## HfCl4 adsorbed on a free monolayer of WS2, coverage 0.72 per nm², intact
r²SCAN+rVV10 results
Bader charge on the adsorbate (net, positive for electron loss): -0.01 e
change in vacuum level on adsorption: 0.04 eV